Compound; Space group; System; Method; Remark; Result
silver metasilicate (Ag2SiO3); P212121; oxygen monovacancy, Wyckoff site 4a, x = 0.1, y = 0.94, z = 0.96; r2SCAN with HSE06 band edges; further charges may be stable; "transition level (2+/0) above E_v 0.96 eV; transition level (2+/0) below E_c 1.06 eV"
NiAuGa; Cmcm; -; DFT-r2SCAN; -; "main component V_zz of the EFG tensor at Au 14.1 ×10²¹ V/m²; EFG asymmetry parameter η at the Au site 0.23"
Ag5AuF6; C2/m; 197Au Mössbauer spectrum; DFT-r2SCAN; -; "nuclear quadrupole splitting of Au -1.50 mm/s; main component V_zz of the EFG tensor at Au -14.0 ×10²¹ V/m²; EFG asymmetry parameter η at the Au site 0.23"
PaSe4Br6; P-1; -; r2SCAN+rVV10; -; conduction-band effective mass 23.00 m_0
Zr2Ir2Zn; Immm; -; DFT-r2SCAN; -; "main component V_zz of the EFG tensor at Ir 29.0 ×10²¹ V/m²; EFG asymmetry parameter η at the Ir site 0.86"
Heusler YbNi2Sn; -; -; DFT-r2SCAN; -; "⟨V_Bader⟩(Yb) 13.8 Å^3; ⟨V_Bader⟩(Ni) 15.3 Å^3; ⟨V_Bader⟩(Sn) 20.7 Å^3"
K2SrP2O6; C2/m; at T = 300 K; DFT-r2SCAN; -; "κ_L 1.9 W/(m K); k_L (no isotope scattering) 1.9 W/(m K); lattice thermal conductivity including grain-boundary scattering (100 nm grains) 1.7 W/(m K); phonon thermal diffusivity 0.99 mm²/s; heat-capacity-weighted mean anharmonic linewidth relative to frequency (%) 3.3"
carbon (C); Fd-3m; phosphorus at a substitutional site adjacent to phosphorus at a substitutional site; DFT-HSE06; "P_C–P_C(0) is lower with its parts further apart; P_C–P_C(-1) is lower with its parts further apart"; "acceptor level (0/-) above E_v 4.97 eV; acceptor level (0/-) below E_c 0.33 eV"
Sc2OsZn; P4/mmm; -; DFT-r2SCAN; -; "absolute value of eQV_zz/h at the osmium nucleus 382 MHz; Os NQR frequency ν_NQR (highest line) 191 MHz"
Cs6Cl5; C2/m; -; r2SCAN+rVV10; -; "electron density-of-states effective mass 2.7 m_0; N_C (300 K) 1.1e+20 cm^-3; energy difference from the first conduction band to the next with the same spin 0.41 eV; m_h* 3.0 m_0; m*_DOS,h 2.7 m_0; effective density of states in the valence band at 300 K 1.1e+20 cm^-3"
Rb2CeSnS4; P2/m; -; r2SCAN+rVV10 shifted to the HSE06 gap; -; direct optical absorption coefficient α at λ = 589 nm 4.5 per μm
Tl2Mn2Br7; P-1; -; r2SCAN+U+rVV10 shifted to the HSE06 gap; -; direct optical absorption coefficient α at λ = 589 nm 18 per μm
Ca4IrZn3; Pmm2; 193Ir Mössbauer spectrum; DFT-r2SCAN; -; "nuclear quadrupole splitting of Ir 1.94 mm/s; main component V_zz of the EFG tensor at Ir 11.4 ×10²¹ V/m²; EFG asymmetry parameter η at the Ir site 0.83"
GeO2; P3121; Mo migration by the interstitial mechanism, α-quartz, charge +2, unpaired electrons: 2; DFT-HSE06; -; [0 0 1] migration barrier 1.12 eV
CaSnS2; P21/m; conduction electrons; r2SCAN+SOC; The undoped crystal's own electrons and holes change the coefficient by 10 μV/K or more up to 10¹⁸ per cm³ at 900 K, and the second set's often at heavier doping and lower temperature too. Those values hang on the gap, and on giving electrons and holes the same relaxation time. r2SCAN usually makes a gap too narrow. HSE06 gives these bands a gap of 0.81 eV; peak thermoelectric power factor per relaxation time at 300 K 3.3 ×10¹⁰ W/(m K² s)
indium gallium zinc oxide (ZnInGaO4); R3m; hafnium at the gallium position, growth conditions giving the lowest defect formation energy; r2SCAN with HSE06 band edges; further charges may be stable; "formation energy at the VBM for charge state +1 -1.91 eV; formation energy at the VBM for charge state 0 1.07 eV"